Computed values

## Mo3Al [Pm-3n, cubic], Cr3Si-type crystal, [010] shear loading on (001), cell otherwise free to relax
GGA-PBEsol results
remark: the same calculation in r2SCAN missed its lab check
theoretical strength in shear τ_th (first local maximum of the Cauchy stress): 23.8 GPa

## tantalum trialuminide (TaAl3) [I4/mmm, tetragonal], D0₂₂, shear (001)/[110], all other stress components relaxed
GGA-PBEsol results
remark: the same calculation in r2SCAN missed its lab check; in r2SCAN an instability sets in before the peak
theoretical strength in shear τ_th (first local maximum of the Cauchy stress): 16.6 GPa

## Al3Sc [Pm-3m], L12 structure, in shear on (001) along [110], other stresses relaxed
RPBE results
remark: the same calculation in r2SCAN missed its lab check; in r2SCAN an instability sets in before the peak
theoretical strength in shear τ_th (first local maximum of the Cauchy stress): 10.6 GPa

## equiatomic iron-cobalt (CoFe) [Pm-3m, cubic], under (110)[001] shear, all other stress components relaxed
RPBE results
remark: the same calculation in PBEsol missed its lab check; in PBEsol an instability sets in before the peak
theoretical strength in shear τ_th (first local maximum of the Cauchy stress): 17.5 GPa